DFT-r2SCAN gives TlLuF₆ (No. 174) a cell volume per atom of 12.8 A^3/atom.